Computed values

DFT (r2SCAN) gives Ag on the Cu site (Ag_Cu) in tetragonal CuPd2Sc (P4/mmm) (1-in-8 replacement) a unit-cell parameter a of 4.037 Å, a lattice constant c of 3.710 Å, an average nearest-neighbor distance at the 12-coordinate dopant site of 2.822 Å and an atomic volume change ΔΩ/Ω0 of 1.126 %.
DFT (PBEsol) gives Al on the Sn site (Al_Sn) in tetragonal SnMnAg2S4 (I-42m) (1-in-4 replacement) a unit-cell parameter a of 5.513 Å, a lattice constant c of 11.59 Å, an average nearest-neighbor distance at the 4-coordinate dopant site of 2.276 Å and an atomic volume change ΔΩ/Ω0 of -2.295 %.